Computed values

With HISS, we obtain for BaCa2Mg9 [C2/m, no. 12] a density of states within about 0.4 eV of the Fermi level of 0.497 states/eV per atom.

Calculations on As substituting for Cr in TiCr2 [Fd-3m] (1 in 16) with HSE06 (remark: doubtful: the average over energy may be far from the value at the Fermi level itself, and can even change the other way) yield a density of states within about 0.4 eV of the Fermi level of 0.486 states/eV per atom.

With HSE06, we obtain for In4Ga2P3Sb3 [P1, no. 1] a density of states within about 0.4 eV of the Fermi level of 0.032 states/eV per atom.

With r2SCAN, we obtain for a platinum dopant on a hafnium site (12-fold site) in Hf5Te4 [I4/m, no. 87] (doped with 10% platinum) a density of states within about 0.4 eV of the Fermi level of 0.539 states/eV per atom.

Calculations on TiCu2Al [P63/mmc] with HSE06 yield a density of states within about 0.4 eV of the Fermi level of 0.319 states/eV per atom.

With rev-vdW-DF2, we obtain for a boron dopant on a nitrogen site (site 1 of 2) in β-Cr2N [P-31m, no. 162] (doped with 16.7% boron) a density of states within about 0.4 eV of the Fermi level of 1.120 states/eV per atom.

With r2SCAN, we obtain for a cadmium dopant on a copper site in LaCuO3 [R-3c, no. 167] (doped with 25% cadmium) a density of states within about 0.4 eV of the Fermi level of 0.261 states/eV per atom.

With PBEsol, we obtain for a neutral Cr-on-B antisite (site 2 of 3) in CrB2 [P63/mmc] (48-atom cell) a density of states within about 0.4 eV of the Fermi level of 0.384 states/eV per atom.

With SCAN+rVV10, we obtain for a neutral Co interstitial in CoPdO3 [R-3] (40-atom cell) a density of states within about 0.4 eV of the Fermi level of 0.661 states/eV per atom.

With HSE06, we obtain for a titanium dopant on a gold site in A15 V3Au (on 1 of 8 sublattice sites) a density of states within about 0.4 eV of the Fermi level of 0.711 states/eV per atom.

Calculations on Ca4MgIn3 [R-3m, no. 166] with PBEsol yield a density of states within about 0.4 eV of the Fermi level of 0.518 states/eV per atom, a shear modulus (Hill average) of 22.38 GPa, a Young's modulus (Hill average) of 55.55 GPa, an elastic constant C11 of 78.02 GPa, an elastic constant C12 of 19.74 GPa and an elastic constant C13 of 9.34 GPa.

Calculations on BaLaAl2O6 [Fm-3m, no. 225] with optB86b-vdW yield a density of states within about 0.4 eV of the Fermi level of 0.633 states/eV per atom.